Task: estimate the PBEsol result for BaAg2GaGe (I-4m2).
Answer: electronic density of states near the Fermi level (within about 0.2 eV) 0.537 states/eV per atom, polycrystalline shear modulus in the Voigt-Reuss-Hill approximation 20.33 GPa, Hill Young's modulus E_H 54.73 GPa, elastic tensor component C11 99.10 GPa, elastic tensor component C12 25.96 GPa and elastic tensor component C13 50.93 GPa

Task: estimate the HSE06 result for TaNb3Mo4 (Pmmm) (remark: doubtful).
Answer: electronic density of states near the Fermi level (within about 0.2 eV) 0.514 states/eV per atom

Task: estimate the HSEsol result for TiCr2 (Fd-3m) ((001) biaxial strain, ε = -3%).
Answer: electronic density of states near the Fermi level (within about 0.2 eV) 0.340 states/eV per atom, strain energy per atom 23.99 meV/atom and average in-plane stress (σ_xx + σ_yy)/2 (tensile > 0) -10.77 GPa

Q: What does PBEsol give for CaMgGe2Al (I-4m2)?
A: The electronic density of states near the Fermi level (within about 0.2 eV) is 0.319 states/eV per atom, the isotropically averaged Drude plasma energy is 4.908 eV, the Drude ħω_p (ab-plane component) is 3.518 eV, the Drude ħω_p (c-axis component) is 6.892 eV, the product of resistivity and electron mean free path, averaged over directions is 16.73 10⁻¹⁶ Ω m² and the (ρλ)_ab is 30.05 10⁻¹⁶ Ω m².

Q: What does vdW-DF3-opt1 give for ZrMoNbN3 (P3m1)?
A: The electronic density of states near the Fermi level (within about 0.2 eV) is 0.518 states/eV per atom.

Task: estimate the r2SCAN+rVV10 result for In2AlP3 (P-3m1) ((0001) biaxial strain, ε = -3%).
Answer: electronic density of states near the Fermi level (within about 0.2 eV) 0.430 states/eV per atom, strain energy per atom 17.60 meV/atom and average in-plane stress (σ_xx + σ_yy)/2 (tensile > 0) -5.143 GPa

Task: estimate the PBEsol result for zinc monoselenide (P63/mmc).
Answer: electronic density of states near the Fermi level (within about 0.2 eV) 0.158 states/eV per atom, ⟨v_F⟩ 3.628 10⁵ m/s and total energy per atom referenced to the zinc-blende (B3) structure 271.6 meV/atom

Q: What does MS-B86bl give for Ta3TiRh2 (P4mm)?
A: The electronic density of states near the Fermi level (within about 0.2 eV) is 0.813 states/eV per atom.

Q: What does r2SCAN give for WCu2Al (P4mm)?
A: The electronic density of states near the Fermi level (within about 0.2 eV) is 0.366 states/eV per atom, the ⟨v_F⟩ is 5.416 10⁵ m/s, the isotropically averaged Drude plasma energy is 5.086 eV, the Drude ħω_p (ab-plane component) is 5.444 eV, the Drude ħω_p (c-axis component) is 4.282 eV and the product of resistivity and electron mean free path, averaged over directions is 12.31 10⁻¹⁶ Ω m².

Task: estimate the mBEEF result for WC-type HfS (P-6m2) (+2.4% biaxial strain in the (11-20) plane).
Answer: electronic density of states near the Fermi level (within about 0.2 eV) 0.055 states/eV per atom, strain energy per atom 17.19 meV/atom and average in-plane stress (σ_xx + σ_yy)/2 (tensile > 0) 6.973 GPa

Q: What does HSE12+SOC give for yttrium diboride (C2/m) (at the lattice parameters of YC2)?
A: The electronic density of states near the Fermi level (within about 0.2 eV) is 0.223 states/eV per atom.

Task: estimate the HSE12s result for Mo6RhAl (Pm-3) (remark: doubtful: the average over energy may be far from the value at the Fermi level itself, and can even change the other way).
Answer: electronic density of states near the Fermi level (within about 0.2 eV) 0.620 states/eV per atom

Q: What does r2SCAN give for BaMgIn2Ge (Imm2)?
A: The electronic density of states near the Fermi level (within about 0.2 eV) is 0.311 states/eV per atom, the isotropically averaged Drude plasma energy is 2.407 eV and the product of resistivity and electron mean free path, averaged over directions is 45.40 10⁻¹⁶ Ω m².

Q: What does vdW-DF-cx give for VReS3Se (P3m1)?
A: The electronic density of states near the Fermi level (within about 0.2 eV) is 0.896 states/eV per atom.

Q: What does HSE06 give for SiGe (R3)?
A: The electronic density of states near the Fermi level (within about 0.2 eV) is 0.020 states/eV per atom.

Q: What does HSE06 give for Ta3NbC2N2 (Pmm2)?
A: The electronic density of states near the Fermi level (within about 0.2 eV) is 0.368 states/eV per atom.

Task: estimate the SCAN+rVV10 result for AgCu2Al (I4/mmm).
Answer: electronic density of states near the Fermi level (within about 0.2 eV) 0.291 states/eV per atom and ⟨v_F⟩ 10.43 10⁵ m/s

Task: estimate the HSE06 result for Ti2W (P-3m1).
Answer: electronic density of states near the Fermi level (within about 0.2 eV) 1.111 states/eV per atom and ⟨v_F⟩ 3.242 10⁵ m/s

Q: What does PBEsol give for Ag5Al (P4/mmm) ([100] axis strained uniaxially by -1.5%)?
A: The electronic density of states near the Fermi level (within about 0.2 eV) is 0.285 states/eV per atom, the strain energy per atom is 1.268 meV/atom and the uniaxial normal stress (compression negative) is -1.857 GPa.

Task: estimate the r2SCAN+D3(BJ)+SOC result for ScPt2In (Cmcm).
Answer: electronic density of states near the Fermi level (within about 0.2 eV) 0.422 states/eV per atom

Q: What does SCAN give for Nb2FeMn (Fm-3m)?
A: The electronic density of states near the Fermi level (within about 0.2 eV) is 0.650 states/eV per atom, the ⟨v_F⟩ is 3.581 10⁵ m/s, the DOS spin polarization near E_F is 58.35 % and the maximum local spin moment is 1.789 μ_B.

Q: What does WC give for Mo2CSi (Pmm2)?
A: The electronic density of states near the Fermi level (within about 0.2 eV) is 0.506 states/eV per atom and the ⟨v_F⟩ is 3.881 10⁵ m/s.

Task: estimate the TM result for La2CoRh2Ni (C2/m) ([010] axis strained uniaxially by -0.8%).
Answer: electronic density of states near the Fermi level (within about 0.2 eV) 0.768 states/eV per atom

Q: What does r2SCAN give for LiSi2Sb3 (Imm2)?
A: The electronic density of states near the Fermi level (within about 0.2 eV) is 0.092 states/eV per atom.